Relaxed structures from a DFT study of C2H2 adsorbed on Al/Cu-terminated θ-CuAl2(101)

They can include metastable forms and reference structures, such as a clean host or a free molecule. Learned potentials proposed many of the starting structures, and made any amorphous part.

A slab (Al48C2Cu24H2), relaxed in rev-vdW-DF2 with the first 30 atoms held:
76
Lattice="12.0884 0 0 -3.0221 11.6434 0 0 0 22.5" pbc="T T F"
Al 3.979 2.763 6
Al 10.023 2.763 6
Al 0.957 6.644 6
Al 7.001 6.644 6
Al -2.065 10.525 6
Al 3.979 10.525 6
Cu 0 1.254 6.348
Cu 6.044 1.254 6.348
Cu 3.022 5.135 6.348
Cu 9.066 5.135 6.348
Cu 0 9.016 6.348
Cu 6.044 9.016 6.348
Al 0.957 3.626 6.696
Al 7.001 3.626 6.696
Al 3.979 7.507 6.696
Al 10.023 7.507 6.696
Al 0.957 11.388 6.696
Al 7.001 11.388 6.696
Al 2.065 1.235 7.896
Al 8.11 1.235 7.896
Al -0.957 5.116 7.896
Al 5.088 5.116 7.896
Al 2.065 8.997 7.896
Al 8.11 8.997 7.896
Cu 3.022 3.607 8.244
Cu 9.066 3.607 8.244
Cu 0 7.488 8.244
Cu 6.044 7.488 8.244
Cu 3.022 11.369 8.244
Cu 9.066 11.369 8.244
Al 5.055 2.07 8.606
Al 11.118 2.081 8.617
Al 2.054 5.974 8.582
Al 8.087 5.955 8.583
Al 5.055 9.843 8.586
Al -0.946 9.86 8.6
Al 0.977 3.591 9.728
Al 7.012 3.568 9.738
Al 10.019 7.449 9.735
Al 3.994 7.442 9.751
Al 0.982 11.347 9.844
Al 7.003 11.316 9.755
Cu 9.032 2.031 10.145
Cu -0.027 5.926 10.123
Cu 6.018 5.914 10.135
Cu 9.046 9.801 10.133
Cu 3.015 2.027 10.191
Cu 3.005 9.803 10.151
Al 0.978 0.483 10.515
Al 10.004 4.392 10.479
Al 0.993 8.217 10.455
Al 6.991 8.256 10.496
Al 6.892 0.539 10.583
Al 3.996 4.298 10.553
Al 2.003 5.842 11.65
Al 8.065 5.89 11.64
Al -1.009 9.658 11.608
Al 5.032 9.765 11.625
Al 11.073 2.025 11.671
Al 5.004 2.047 11.91
Cu 9.077 0.425 12.02
Cu -0.054 4.346 11.995
Cu 6.112 4.332 12.024
Cu 3.065 8.132 12.017
Cu 9.052 8.187 12.02
Cu 2.971 0.276 12.143
Al 7.743 2.551 12.328
Al 1.671 2.691 12.274
Al -1.365 6.439 12.324
Al 4.684 6.357 12.338
Al 7.684 10.268 12.339
Al 1.605 10.087 12.366
C 4.007 1.518 13.574
C 2.657 1.78 13.725
H 4.548 1.066 14.423
H 2.158 1.521 14.672

A slab (Al48C2Cu24H2), relaxed in rev-vdW-DF2 with the first 30 atoms held:
76
Lattice="12.0884 0 0 -3.0221 11.6434 0 0 0 22.5" pbc="T T F"
Al 3.979 2.763 6
Al 10.023 2.763 6
Al 0.957 6.644 6
Al 7.001 6.644 6
Al -2.065 10.525 6
Al 3.979 10.525 6
Cu 0 1.254 6.348
Cu 6.044 1.254 6.348
Cu 3.022 5.135 6.348
Cu 9.066 5.135 6.348
Cu 0 9.016 6.348
Cu 6.044 9.016 6.348
Al 0.957 3.626 6.696
Al 7.001 3.626 6.696
Al 3.979 7.507 6.696
Al 10.023 7.507 6.696
Al 0.957 11.388 6.696
Al 7.001 11.388 6.696
Al 2.065 1.235 7.896
Al 8.11 1.235 7.896
Al -0.957 5.116 7.896
Al 5.088 5.116 7.896
Al 2.065 8.997 7.896
Al 8.11 8.997 7.896
Cu 3.022 3.607 8.244
Cu 9.066 3.607 8.244
Cu 0 7.488 8.244
Cu 6.044 7.488 8.244
Cu 3.022 11.369 8.244
Cu 9.066 11.369 8.244
Al 5.064 2.074 8.596
Al 11.093 2.081 8.575
Al 2.039 5.95 8.572
Al 8.085 5.966 8.58
Al 5.052 9.841 8.587
Al -0.959 9.862 8.591
Al 0.954 3.563 9.72
Al 7.016 3.569 9.732
Al 3.992 7.419 9.715
Al 10.023 7.451 9.749
Al 6.995 11.321 9.747
Al 0.979 11.361 9.803
Cu 9.041 2.028 10.132
Cu -0.027 5.914 10.141
Cu 6.025 5.903 10.133
Cu 9.023 9.796 10.126
Cu 3.023 2.021 10.188
Cu 3.008 9.802 10.152
Al 0.939 0.492 10.518
Al 6.919 0.542 10.543
Al 4.018 4.293 10.549
Al 10.003 4.38 10.494
Al 0.982 8.186 10.503
Al 6.989 8.246 10.495
Al 11.06 2.011 11.642
Al 2.026 5.801 11.632
Al -1.047 9.694 11.584
Al 5.029 9.741 11.646
Al 8.053 5.881 11.655
Al 5.045 2.03 11.895
Cu 9.066 0.414 12.012
Cu -0.044 4.326 12.026
Cu 6.104 4.309 12.025
Cu 3.077 8.086 11.965
Cu 9.046 8.177 12.024
Cu 2.848 0.388 12.121
Al 1.711 10.135 12.239
Al 1.628 2.613 12.277
Al 7.781 2.571 12.311
Al -1.383 6.412 12.339
Al 4.711 6.354 12.339
Al 7.677 10.26 12.335
C 4.318 1.122 13.524
C 1.185 11.387 13.67
H 3.99 1.744 14.376
H 0.753 10.981 14.598
